## BaSrSnS4 (Ama2)
PBEsol results
conduction-band effective mass: 0.44 mₑ

## Ca2In2I5Cl (Amm2)
PBEsol results
conduction-band effective mass: 0.50 mₑ

## YIn2AlN4 (Cmmm)
TASK results
conduction-band effective mass: 0.15 mₑ

## SrYAuSeTe2 (Cmcm)
HLE16 results
remark: doubtful
conduction-band effective mass: 0.81 mₑ

## Cs2Na2Mg4AsP3 (I4mm)
PBEsol results
conduction-band effective mass: 0.17 mₑ

## Rb4ZnSb2 (R-3m)
r2SCAN+SOC results
conduction-band effective mass: 0.26 mₑ

## Zn2InNO2 (Cmc2_1)
r2SCAN results
conduction-band effective mass: 0.10 mₑ

## CdSnO3 (R3c)
PBEsol results
conduction-band effective mass: 0.15 mₑ

## CaAuO2 (C2/m)
WC results
conduction-band effective mass: 0.37 mₑ

## KSiH3 (P21/m)
SCAN+rVV10 results
conduction-band effective mass: 0.78 mₑ

## SrSnHgO2I2 (Cm)
PBEsol+D3(BJ) results
remark: doubtful
conduction-band effective mass: 0.88 mₑ

## LuScS2O6ClF (Pm)
r2SCAN results
remark: doubtful
conduction-band effective mass: 1.91 mₑ

## InGa3Al2P6 (Cm)
r2SCAN+SOC results
conduction-band effective mass: 0.38 mₑ

## CaZnSi2N4 (I-4)
r2SCAN+D4 results
conduction-band effective mass: 0.35 mₑ

## SnHgS2 (R3m)
LDA results
conduction-band effective mass: 0.25 mₑ

## SrZnNBr (R-3m)
PBEsol results
conduction-band effective mass: 0.18 mₑ

## Pb2SnSSe2 (P-3m1)
r2SCAN results
remark: doubtful: the gap is so narrow that the bands may be inverted
conduction-band effective mass: 0.12 mₑ

## SrBa2Br5Cl (Cm)
r2SCAN+rVV10 results
remark: doubtful
conduction-band effective mass: 0.78 mₑ

## KCaYF6 (P-6)
WC results
conduction-band effective mass: 0.69 mₑ

## RbSc2Br7 (Cmmm)
r2SCAN+D3(BJ)-ATM results
conduction-band effective mass: 1.14 mₑ

## InAsSSe3 (P1)
TM results
conduction-band effective mass: 0.64 mₑ

## Cd2ThS4 (Cmmm)
MGGAC results
conduction-band effective mass: 0.26 mₑ

## K3YLu2Te6 (C2/m)
r2SCAN+rVV10 results
remark: doubtful
conduction-band effective mass: 0.46 mₑ

## Sc2Br4ICl (Cm)
LDA results
conduction-band effective mass: 1.04 mₑ